Crystal, Symmetry, System, Functional, Remark, Result
Ag2Zn4AlGaSe8, Amm2, -, LDA, doubtful: it includes the strain energy of another functional's geometry, mixing enthalpy with respect to I-42m AgZn2AlSe4 and I-42m AgZn2GaSe4 0.235 meV/atom
Fe6SiGe2, P-62m, "(10-10) slab, film thickness 11.2 Å", r2SCAN, -, specific surface energy 1.69 J/m²
SrBi2O4, C2/m, "Mg_Bi (site 2 of 2), substituted fraction x = 1/8", r2SCAN, -, total spin moment m_s of the cell 1 μ_B; maximum spin magnetic moment on a single atom 0.787 μ_B
PtIn5, P21/m, "(100) slab, film thickness 4.2 Å", r2SCAN, -, electronic density of states near the Fermi level (within about 0.4 eV) 0.591 states/eV per atom
SrCrNiP2, I-4m2, "Co_Cr, substituted fraction x = 1/5", r2SCAN, -, "cell length a 3.783 Å; c 11.95 Å; ⟨d_NN⟩ (dopant site, 4-fold coordination) 2.249 Å; lattice volume change on a per-atom basis -0.729 %"
Ti4C2PSe, P-6m2, "neutral V_C, 32-atom supercell, referenced to the pure elements", r2SCAN, -, formation enthalpy 2.78 eV
Ba3Ca4, I4/mmm, "(101) slab, film thickness 9.2 Å", PBEsol, -, E_vac − E_F 2.62 eV
Ti5Si3, P63/mcm, "Pt substituting for Si, 1 in 12", rev-vdW-DF2, -, electronic density of states near the Fermi level (within about 0.4 eV) 0.797 states/eV per atom
Ni2AuCuSn4, P-3m1, -, SOGGA, -, electronic density of states near the Fermi level (within about 0.4 eV) 0.449 states/eV per atom
Ba5SrS4O2, C2/m, -, PBEsol, -, hole effective mass m_h* harmonically averaged over directions 0.637 mₑ
Cd2ZnS2Te, P3m1, -, HSE06, doubtful: it includes the strain energy of another functional's geometry, ΔE_f -0.73 eV per atom
GaO, P41212, "(001) slab, film thickness 13.5 Å", mTASK, -, E_vac − E_F 5.17 eV